FePt2Sb in I4/mmm by r2SCAN meta-GGA -> density of states within about 0.2 eV of the Fermi level 0.613 states/eV per atom, mean Fermi velocity 3.318 10⁵ m/s, spin polarisation near the Fermi level -34.17 %, largest spin moment on one atom 3.010 μB
NbRu2Zn in Fm-3m, at 10 GPa by DFT (PBEsol) -> density of states within about 0.2 eV of the Fermi level 0.837 states/eV per atom, mean Fermi velocity 3.598 10⁵ m/s
MgLaNi2Zn2 in P-3m1 by rev-vdW-DF2 -> density of states within about 0.2 eV of the Fermi level 0.497 states/eV per atom
rocksalt titanium(IV) carbide in Fm-3m, +1% uniaxial deformation along [110] by MS-B86bl -> density of states within about 0.2 eV of the Fermi level 0.135 states/eV per atom, energy relative to the unstrained cell 1.209 meV/atom, uniaxial stress, positive in tension 4.244 GPa